DFT results

1. C18H12Lu2O14 (P-1), F on O's site, site 2i at 0.36 0.55 0.33, in equilibrium with the phases into which the crystal would decompose: r²SCAN+rVV10 with HSE06 band edges formation energy in the +1 charge state with the Fermi level at the valence band maximum -1.16 eV
2. c-indium sesquioxide, Hf incorporated on the In sublattice neighboring a F interstitial (Hf_In–F_i): PBE0 (remark: Hf_In–F_i can rearrange into a lower defect) (0/+) defect level above the top of the valence band 1.09 eV
3. tausonite (strontium titanium oxide), F incorporated on the O sublattice (F_O): r²SCAN with HSE06 band edges (remark: further charges may be stable; The perfect crystal gains by a distortion that a defect or a carrier set off in another calculation, so it is probably unstable at 0 K, and these numbers are for the undistorted form) (0/+) defect level above the top of the valence band 3.34 eV, (0/+) defect level below the bottom of the conduction band 0.00 eV
4. LiGeBO4 (I-4), Si incorporated on the B sublattice (Si_B): hybrid DFT (HSE06) (-/+) defect level above the top of the valence band 5.18 eV, (-/+) defect level below the bottom of the conduction band 1.60 eV
5. SrNb6O16 (Amm2), (010) surface, terminated by Nb2O2 over O: DFT (r2SCAN) surface formation energy 1.17 J/m2
6. HfSiO4 (I41/amd), B on Si's site next to N on O's site: hybrid DFT (HSE06) (remark: B_Si–N_O(+4) has rearranged away from the named sites) (3+/4+) defect level above the top of the valence band 1.11 eV, (3+/4+) defect level below the bottom of the conduction band 6.13 eV
7. Cd0.75Ti0.25S (P63mc), random alloy: r²SCAN+rVV10 average sphere-integrated spin moment magnitude per Ti atom 1.39 μ_B
8. Ca2Pt2Ga (C2/c), (110) surface, terminated by Ca over Pt: DFT (r2SCAN) electron work function 2.50 eV
9. Ba2TiO4 (P21/c), interstitial H: hybrid DFT (HSE06) (-/+) defect level above the top of the valence band 3.93 eV, (-/+) defect level below the bottom of the conduction band 1.83 eV
10. BaZn3(BO3)2F2 (P-3), (10-10) surface, ending in half a plane of BaZn over O, from the bulk band edges: hybrid DFT (HSE06) E_vac − E_CBM 1.66 eV
11. double perovskite barium magnesium tungstate, (111) surface, terminated by a half-occupied layer of Mg over BaO3: DFT (r2SCAN) surface formation energy 1.24 J/m2
12. YPt2B (P6222), (0001) surface, ending in half a plane of B over YPt2: DFT (r2SCAN) averaged surface energy E_surf 1.83 J/m2, average isotropic surface stress (positive = tensile) 0.8 N/m
13. MnPS3 (manganese phosphorus trisulfide) (C2/m), (001) surface, terminated by 3 S over P, from the bulk band edges: hybrid DFT (HSE06) E_vac − E_CBM 3.73 eV
14. YAgSe2 (P212121), (011) surface, terminated by Ag over Se, from the bulk band edges: hybrid DFT (HSE06) IP 5.77 eV
15. CuAlBr4 (copper(I) tetrabromoaluminate) (P-42c), self-trapped hole: r²SCAN+rVV10 E_ST 0.04 eV
16. cuprite (dicopper oxide), Cu vacancy neighboring an O vacancy (V_Cu–V_O): hybrid DFT (HSE06) binding energy of the complex (Fermi level in the middle of the gap, > 0 is attractive) -0.28 eV, binding energy of the complex (Fermi level at the conduction band minimum, > 0 is attractive) -0.28 eV
17. monoclinic gallia, Al incorporated on the Ga sublattice neighboring N incorporated on the O sublattice (Al_Ga–N_O): PBE0 binding energy of the complex (Al_Ga× + N_O• → (Al_Ga-N_O)•, > 0 is attractive) -0.08 eV, binding energy of the complex (Al_Ga× + N_O× → (Al_Ga-N_O)×, > 0 is attractive) -0.11 eV, binding energy of the complex (Al_Ga× + N_O′ → (Al_Ga-N_O)′, > 0 is attractive) -0.17 eV
18. SbAsSe3 (Pnma), Se-on-Sb antisite (Se_Sb): r²SCAN+rVV10 with HSE06 band edges (-/+) defect level above the top of the valence band 0.42 eV, (-/+) defect level below the bottom of the conduction band 0.52 eV
19. BaGa2Si2O8 (C2/c), Cr incorporated on the Ga sublattice (Cr_Ga), 8f site at (0.13, 0.43, 0.89): r²SCAN with HSE06 band edges ZPL energy for hole capture by the 0 charge state 3.32 eV, reorganisation energy λ for hole capture by a centre of charge 0 1.54 eV, mean phonon energy of the q → q + 1 hole-capture transition with q = 0 82 meV, lower bound on the electron–phonon coupling strength (Huang–Rhys S) for hole capture at defect charge 0 18.7, classical NMP hole-capture barrier (initial charge state 0) 0.52 eV, emission peak energy for radiative hole capture in charge state 0 1.78 eV
20. YCo4B (P6/mmm), neutral Y vacancy (V_Y), 1a position, fractional coordinates 0, 0, 0, yttrium-rich environment: DFT (r2SCAN) unrelaxed E_form 4.15 eV, change in total magnetic moment 1.4 μ_B
21. LaAgOS (lanthanum silver oxysulfide) (P4/nmm), (101) surface, terminated by La over AgO, from the bulk band edges: DFT (r2SCAN) E_vac − E_CBM 1.85 eV
22. Cu2MoSe4 (P-42m), Mn incorporated on the Cu sublattice (Mn_Cu): r²SCAN+rVV10 with HSE06 band edges (-/0) defect level above the top of the valence band 1.14 eV, (-/0) defect level below the bottom of the conduction band 0.22 eV
23. full-Heusler Ru2MnSn, (111) surface, terminated by a half-occupied layer of Mn over Ru: DFT (r2SCAN) surface formation energy 2.39 J/m2
24. bulk 2H-tungsten diselenide, Ag diffusing interstitially, charge state +1: DFT (r2SCAN) (remark: this method missed its lab check) (0 0 1) in-plane migration barrier 0.60 eV